compound	system	functional	remark	unrelaxed removal energy of neutral H (all atoms fixed) [eV]
(2×1)-reconstructed Si(100) surface with one H per dimer atom, to which 2.5 HCl per nm² are then added	recoil ejection of H from the surface, H atom 0.32 Å below the topmost atom, with 1 H-Si bond to the surface, recoil along the outward surface normal, 1.18 nm² cell, 0 K	RPBE on r²SCAN geometries	the same calculation in r2SCAN missed its lab check on differences between elements' cohesive energies	3.55